* hydroxyl-covered monoclinic HfO2(-111) with OH densities of 2.3 nm⁻² (terminal) and 2.3 nm⁻² (bridging), surface O atom (bonded to Hf, and to C of the adsorbate; accepting an H bond from O; level with the adsorbate-free surface's top heavy atom) beside reacted CH2 (turned into CH3 (with H from the slab, on O)), coverage 0.76 × 10¹⁴ cm⁻²: PBEsol ΔSCF on r2SCAN+rVV10 geometries (remark: its lab check passed, but had no case like this; other products may be lower) O 1s BE (vs. E_vac of the adsorbate-free surface, one-point calibration to experiment) 535.98 eV, O 1s core-level shift with respect to the substrate line 0.64 eV
* bare α-Al2O3(0001), O atom (bonded to C, and to Al of the surface; one of 2 alike) of intact adsorbed CoCp(CO)2, coverage 0.73 per nm²: HSE06 ΔSCF on r2SCAN+rVV10 geometries (remark: its lab check passed, but had no case like this; less sure, as electrons probably drifted into a level that the hole pulls down) O 1s BE (vs. E_vac of the adsorbate-free surface, one-point calibration to experiment) 539.86 eV, O 1s core-level shift with respect to the substrate line 4.62 eV
* hydroxylated wurtzite ZnO(0001) (5.6 bridging OH/nm²), surface O atom (bonded to 2 H and Zn; donating an H bond to Br, donating an H bond to O; 0.6 Å above the adsorbate-free surface's top heavy atom) beside reacted HBr (split into Br (on Zn) and H (on O)), coverage 0.92 × 10¹⁴ cm⁻²: r2SCAN ΔSCF on r2SCAN+rVV10 geometries (remark: its lab check passed, but had no case like this; the slab has an unscreened polarization field; the slab's own field lowers the top's lines by roughly 0.2 eV against the substrate's; other products may be lower) O 1s BE (vs. E_vac of the adsorbate-free surface, one-point calibration to experiment) 536.30 eV, O 1s core-level shift with respect to the substrate line 3.02 eV, initial-state part of BE(O 1s) − BE(substrate O 1s) 1.27 eV
* bare NiAl(110), O atom (bonded to C, and to Al of the surface) of intact adsorbed CF3COOH, coverage 1.08 per nm²: PBEsol ΔSCF on r2SCAN+rVV10 geometries (remark: its lab check passed, but had no case like this) O 1s core-level binding energy (CLBE, Fermi-level reference, aligned to one measured peak) 530.95 eV
* amorphous SiO2 with 4.1 OH per nm², O atom (in a molecule with no bond to the surface; bonded to C; accepting 2 H bonds from O) of intact adsorbed hexafluoroacetylacetone (enol), coverage 0.69 per nm²: PBEsol ΔSCF on r2SCAN+rVV10 geometries (remark: its lab check passed, but had no case like this; one small patch, and a learned potential made the glass; the surface is metastable, as it has a lower form) O 1s BE (vs. E_vac of the adsorbate-free surface, one-point calibration to experiment) 538.47 eV, O 1s core-level shift with respect to the substrate line 0.31 eV
* ZrO2(-111) (monoclinic, hydroxylated, bridging OH at 4.5 nm⁻²), surface O atom (bonded to H and 3 Zr; donating an H bond to O; 1.3 Å below the adsorbate-free surface's top heavy atom) beside reacted tBuCOOH (split into C5H9O2 (on Zr) and H (on O)), coverage 0.75 × 10¹⁴ cm⁻²: PBEsol ΔSCF on r2SCAN+rVV10 geometries (remark: its lab check passed, but had no case like this; other products may be lower) O 1s BE (vs. E_vac of the adsorbate-free surface, one-point calibration to experiment) 536.20 eV, O 1s core-level shift with respect to the substrate line 1.37 eV
* bare, unpassivated amorphous InGaZnO4, surface O atom (bonded to Ga, Zn and In, and to Mg of the adsorbate; 1.7 Å below the adsorbate-free surface's top heavy atom) beside intact adsorbed MgCp2, coverage 0.86 × 10¹⁴ cm⁻²: r2SCAN ΔSCF on r2SCAN+rVV10 geometries (remark: its lab check passed, but had no case like this; one small patch, and a learned potential made the glass; partly dissociated, with a bond stretched by over 18%; at best metastable, as a reacted form is lower) O 1s BE (vs. E_vac of the adsorbate-free surface, one-point calibration to experiment) 536.19 eV, O 1s core-level shift with respect to the substrate line 0.15 eV, initial-state part of BE(O 1s) − BE(substrate O 1s) 0.08 eV, screening component of the substrate-referenced oxygen 1s binding-energy shift 0.07 eV
* orthorhombic Hf0.5Zr0.5O2 capacitor with TiN(111) electrodes, O atom (bonded to 2 Ti at 2.12 to 2.32 Å and 2 Zr at 2.13 to 2.17 Å; 2.9 Å from the defect's centre; 1.6 Å into the orthorhombic Hf0.5Zr0.5O2 from the electrode's outer plane that the polarization points towards) at Al on Ti's site (in the electrode's outer plane that the polarization points towards) in a stack: LAK ΔSCF on r2SCAN geometries (remark: atoms' shifts narrowly missed their lab check; one small model of the interface; includes a wider rearrangement of the stack; atoms move off their sites; the stack's own moments are left out; the oxide's binding energies are probably too high) O 1s core-electron binding energy (CEBE) from the Fermi level, with one-line calibration to experiment 530.90 eV
* amorphous Al2O3 between Mo(110) electrodes, O atom (bonded to 1 Al at 1.81 Å and 3 Mo at 2.09 to 2.15 Å; 1.3 Å outside the electrode's outer plane) in a stack: LAK ΔSCF on r2SCAN geometries (remark: atoms' shifts narrowly missed their lab check; one small model of the interface; the stack has a lower, rebuilt form; the oxide's binding energies are probably too high) O 1s core-electron binding energy (CEBE) from the Fermi level, with one-line calibration to experiment 530.96 eV
* unpassivated silicon (100) in the p(2×2) tilted-dimer structure, O atom (in C6H15O3Si; bonded to C and Si, and to Si of the surface) of reacted Si(OEt)4 (split into C6H15O3Si (on Si) and C2H5O (on Si)), coverage 0.85 × 10¹⁴ cm⁻²: HSE06 ΔSCF on r2SCAN+rVV10 geometries (remark: its lab check passed, but had no case like this; other products may be lower) O 1s BE (vs. E_vac of the adsorbate-free surface, one-point calibration to experiment) 539.13 eV
* gaseous tetrachlorooxotungsten (WOCl4), O atom (bonded to W), isolated molecule: PBEsol ΔSCF on r2SCAN+rVV10 geometries (remark: its lab check passed, but lacked some of these elements) EB(O 1s) (E_vac = 0, calibrated to one experimental line) 538.87 eV, O 1s chemical shift referenced to the oxygen atom bonded to 2 H in the free H2O molecule -1.03 eV
* clean (10-10)-oriented AlN surface, O atom (bonded to H and C; donating an H bond to N) of intact adsorbed acetic acid, coverage 1.08 × 10¹⁴ cm⁻²: r2SCAN ΔSCF on r2SCAN+rVV10 geometries (remark: its lab check passed, but had no case like this; at best metastable, as a reacted form is lower) O 1s BE (vs. E_vac of the adsorbate-free surface, one-point calibration to experiment) 536.30 eV
* gaseous bis(1-dimethylamino-2-methyl-2-propoxo)tin (Sn(dmamp)2), O atom (bonded to C and Sn; one of 2 alike), free gas-phase molecule: PBEsol ΔSCF on r2SCAN+rVV10 geometries EB(O 1s) (E_vac = 0, calibrated to one experimental line) 535.34 eV, O 1s chemical shift referenced to the oxygen atom bonded to 2 H in the free H2O molecule -4.56 eV
* uncovered (111) face of Y2O3 in its bixbyite form, surface O atom (bonded to 4 Y; 1.6 Å below the surface's top heavy atom; one of 12 alike): HSE06 ΔSCF on r2SCAN+rVV10 geometries (remark: its lab check passed, but had no case like this) EB(O 1s) (E_vac = 0, calibrated to one experimental line) 533.49 eV, O 1s core-level shift with respect to the substrate line -0.26 eV
* bare Ir(111), O atom (in C4MoO4; bonded to C; O-C 1.17 Å; one of 2 alike) of reacted Mo(CO)6 (split into C4MoO4 (on Ir) and 2 × CO (on Ir)), coverage 0.98 per nm²: RPBE ΔSCF on r2SCAN+rVV10 geometries (remark: its lab check passed, but had no case like this; other products may be lower) O 1s core-level binding energy (CLBE, Fermi-level reference, aligned to one measured peak) 530.86 eV
* bare RuAl(110), O atom (bonded to C, and to Al and Ru of the surface) of intact adsorbed HCHO, coverage 1.00 per nm²: r2SCAN ΔSCF on r2SCAN+rVV10 geometries (remark: its lab check passed, but had no case like this) O 1s core-level binding energy (CLBE, Fermi-level reference, aligned to one measured peak) 531.12 eV
* distorted form of the adsorbate-free c-TaN(100) surface, O atom (bonded to 2 H, and to Ta of the surface) of intact adsorbed H2O, coverage 0.65 × 10¹⁴ cm⁻²: r2SCAN ΔSCF on r2SCAN+rVV10 geometries (remark: its lab check passed, but had no case like this; the thin slab distorts; the surface is metastable, as it has a lower form; the slab is probably too thin, so it may be 0.4 eV off; at best metastable, as a reacted form is lower) O 1s core-level binding energy (CLBE, Fermi-level reference, aligned to one measured peak) 534.62 eV
* bare anatase TiO2(101), surface O atom (bonded to 2 Ti, and to Mo of the adsorbate; 0.1 Å above the adsorbate-free surface's top heavy atom) beside the adsorbed product of the step MoO2Cl* → MoO2* + Cl* (earlier: MoO2Cl2 dissociates at its bond to Cl), coverage 0.86 per nm²: HSE06 ΔSCF on r2SCAN+rVV10 geometries (remark: its lab check passed, but had no case like this; the product may have lower forms) O 1s BE (vs. E_vac of the adsorbate-free surface, one-point calibration to experiment) 536.37 eV, O 1s core-level shift with respect to the substrate line 0.73 eV
* (110) surface of molybdenum with a 2×1 superstructure of oxygen in threefold hollows at half-monolayer coverage, O atom (bonded to H and C, and to 2 Mo of the surface) of intact adsorbed iPrOH, coverage 0.89 × 10¹⁴ cm⁻²: r2SCAN ΔSCF on r2SCAN+rVV10 geometries O 1s core-level binding energy (CLBE, Fermi-level reference, aligned to one measured peak) 533.61 eV
* amorphous SiO2 between Mo(110) electrodes with 1.8 more O per nm², O atom (bonded to 1 Si at 1.60 Å and 1 Mo at 1.95 Å with an angle of 151°; 2.0 Å into the amorphous SiO2 from the electrode's outer plane) in a stack: PBEsol ΔSCF on r2SCAN geometries (remark: atoms' shifts narrowly missed their lab check; one small model of the interface; the stack has a lower, rebuilt form; the oxide's binding energies are probably too high) O 1s core-electron binding energy (CEBE) from the Fermi level, with one-line calibration to experiment 530.60 eV
* monoclinic HfO2(010) between Pt(111) electrodes, mean line of the regular O atoms 3 to 5.5 Å from the metal in the monoclinic HfO2(010) in a stack: LAK ΔSCF on r2SCAN geometries (remark: one small model of the interface; the oxide's binding energies are probably too high) O 1s core-electron binding energy (CEBE) from the Fermi level, with one-line calibration to experiment 530.18 eV
* bare MgO(100), surface O atom (bonded to 4 Mg, and to Si of the adsorbate; 0.5 Å above the adsorbate-free surface's top heavy atom) beside reacted SiMe3Cl (split into C3H9Si (on O) and Cl (on Mg)), coverage 0.71 per nm²: PBEsol ΔSCF on r2SCAN+rVV10 geometries (remark: its lab check passed, but had no case like this; other products may be lower) O 1s BE (vs. E_vac of the adsorbate-free surface, one-point calibration to experiment) 535.91 eV, O 1s core-level shift with respect to the substrate line 1.87 eV
* Si0.5Ge0.5(100)-(2×1) with the dangling bond of every dimer atom saturated by one H, O atom (in C2H2F3O2; bonded to C, and to Si of the surface) of reacted CF3COOH (turned into C2H2F3O2 (with H from the slab, on Si)), coverage 0.82 × 10¹⁴ cm⁻²: PBEsol ΔSCF on r2SCAN+rVV10 geometries (remark: one random arrangement of the alloy; other products may be lower) O 1s BE (vs. E_vac of the adsorbate-free surface, one-point calibration to experiment) 536.87 eV
* monoclinic HfO2(010) sandwiched between TiN(001) electrodes with an excess of 3.7 O atoms/nm², O atom (bonded to 4 Hf at 2.15 to 2.40 Å; 4.3 Å into the monoclinic HfO2(010) from the electrode's outer plane) in a stack: r2SCAN ΔSCF (remark: atoms' shifts narrowly missed their lab check; one small model of the interface; the oxide's binding energies are probably too high) O 1s core-electron binding energy (CEBE) from the Fermi level, with one-line calibration to experiment 531.13 eV
* Ru(0001), with a quarter layer of O in hcp hollows (2×2), surface O atom (bonded to Ru, and to P of the adsorbate; 0.9 Å above the adsorbate-free surface's top heavy atom) beside reacted PCl3 (split into ClP (on O and Ru) and 2 × Cl (on Ru)), coverage 0.99 per nm²: PBEsol ΔSCF on r2SCAN+rVV10 geometries (remark: its lab check passed, but had no case like this; other products may be lower) O 1s core-level binding energy (CLBE, Fermi-level reference, aligned to one measured peak) 529.90 eV
* uncovered (111) face of CoSi2 with a terminal silicon–cobalt–silicon trilayer, O atom (bonded to O, and to Si and Co of the surface; one of 2 alike) of intact adsorbed O3, coverage 0.91 × 10¹⁴ cm⁻²: PBEsol ΔSCF on r2SCAN+rVV10 geometries (remark: its lab check passed, but had no case like this; at best metastable, as a reacted form is lower) O 1s core-level binding energy (CLBE, Fermi-level reference, aligned to one measured peak) 531.93 eV
* polar-face SiO2/4H-SiC interface model 2, mean line of the regular O atoms inside the amorphous SiO2 in a stack: PBEsol ΔSCF on HSE06 geometries (remark: one small model of the interface) O 1s binding energy relative to the 4H-SiC valence band maximum, calibrated to one measured line 531.71 eV
* hydroxylated hexagonal La2O3(0001), with 10.0 OH per nm², surface O atom (bonded to H and 2 La, and to Zr of the adsorbate; donating an H bond to O; 0.1 Å above the adsorbate-free surface's top heavy atom) beside the adsorbed product of the step O-H* + ZrCp(NMe2)3 → O-Zr(C5H5)(NMe2)2* + HNMe2, coverage 0.83 per nm²: PBEsol ΔSCF on r2SCAN+rVV10 geometries (remark: its lab check passed, but had no case like this; one of several forms of this termination; the surface is metastable, as it has a lower form; the product may have lower forms; a little less sure, as it converged slowly) O 1s BE (vs. E_vac of the adsorbate-free surface, one-point calibration to experiment) 534.57 eV
* amorphous ZrO2 on amorphous SiO2, mean line of the regular O atoms inside the amorphous ZrO2 in a stack: r2SCAN ΔSCF on HSE06 geometries (remark: one small model of the interface) O 1s photoelectron binding energy Eb (from the a-ZrO2 valence-band top, scale anchored to one experimental line) 528.03 eV